Calculated properties

the second intermediate in the aqueous cleavage of the Si-Si bond of Si(NH2)3-SiH3 (a cluster model of silicon-rich nitride) by HF2⁻, 3 further explicit waters, etchant at 1 mol/L, associative path; at this point: adduct; B3LYP-D4/C-PCM; interatomic distance r(Si-Si) for the bond to the departing group: 2.422 Å
the first transition state in the aqueous cleavage of the Si-Si bond of SiF2-Si on an edge of a ten-atom cage cut from silicon and capped with H, as on a (100) face (a cluster model of silicon) by HF with H3O⁺, 3 further explicit waters, etchant at 1 mol/L, its parts already together, associative path; at this point: Si-F forms and H transfer; B3LYP-D4/C-PCM; interatomic distance r(Si-Si) for the bond to the departing group: 2.346 Å; imaginary frequency (absolute value): 207 1/cm; length of the forming Si–F bond: 2.252 Å; angle θ between the incipient bond and the bond to the leaving group (LG): 85 degrees
third transition state in the aqueous cleavage of the Si-Si bond of SiH(SiH3)2-SiH3 (a cluster model of silicon) by F⁻, 1 further explicit water, etchant at 1 mol/L, associative path; at this point: Si-O forms and H transfer; B3LYP-D4/C-PCM; interatomic distance r(Si-Si) for the bond to the departing group: 4.494 Å; imaginary frequency (absolute value): 907 1/cm; length of the forming Si–O bond: 2.066 Å; angle θ between the incipient bond and the bond to the leaving group (LG): 36 degrees
seventh transition state in the aqueous oxidation of the Si-Si bond of SiF3-SiF3 (a cluster model of silicon) by H2O2, 3 further explicit waters, etchant at 1 mol/L, multistep oxidation; at this point: 2 Si-O bonds form, Si-Si breaks, O-O breaks and H transfer; B3LYP-D4/C-PCM; interatomic distance r(Si-Si) for the bond to the departing group: 2.466 Å; imaginary frequency (absolute value): 424 1/cm; length of the forming Si–O bond: 3.906 Å; angle θ between the incipient bond and the bond to the leaving group (LG): 97 degrees
intermediate in the aqueous cleavage of the Si-Si bond of SiH2-SiH2 in the ring SiH2(SiH2)5 (a cluster model of amorphous silicon) by HF, 3 further explicit waters, etchant at 1 mol/L, associative path; at this point: adduct; B3LYP-D4/C-PCM; interatomic distance r(Si-Si) for the bond to the departing group: 2.352 Å; silicon–fluorine distance in the new bond: 1.897 Å; angle between the newly formed bond and the leaving-group bond: 90 degrees
intermediate in the aqueous oxidation of the Si-Si bond of SiF3-Si(SiH3)(GeH3)2 (a cluster model of SiGe) by peracetic acid, 3 further explicit waters, etchant at 1 mol/L, multistep oxidation; at this point: adduct; B3LYP-D4/C-PCM; interatomic distance r(Si-Si) for the bond to the departing group: 2.359 Å; silicon–oxygen distance in the new bond: 1.819 Å; angle between the newly formed bond and the leaving-group bond: 85 degrees
TS3 structure for aqueous OH⁻ cleavage of the Si-Si bond of the silicon cluster model SiH(SiH3)2-SiH3, 2 further explicit waters, etchant at 1 mol/L, associative path; at this point: H transfer; B3LYP-D4/C-PCM; interatomic distance r(Si-Si) for the bond to the departing group: 4.026 Å; imaginary frequency (absolute value): 1003 1/cm